First-principles data

1. AuPaTe4Tl [P21/m]: r2SCAN+rVV10 Tl 6s contribution to N(EF) in states per eV per Tl atom 0.001, Tl 6p contribution to N(EF) in states per eV per Tl atom 0.025, Au 5d contribution to N(EF) in states per eV per Au atom 0.026, Pa 6d contribution to N(EF) in states per eV per Pa atom 0.061, Pa 5f contribution to N(EF) in states per eV per Pa atom 1.15, Te 5s contribution to N(EF) in states per eV per Te atom 0.004